Calculations on aluminum replacing iridium in IrNb₃ (space group Pm3̄n) (on 1 of 8 sublattice sites) with DFT (PBEsol) yield an average DOS within approximately ±0.4 eV of the Fermi level of 0.784 states/eV per atom.

Calculations on a (110)-oriented surface of K₅HBr₄ (space group I4/mmm) (13.0 Å thick) with HSE06 hybrid DFT yield an E_vac − E_CBM of 1.00 eV.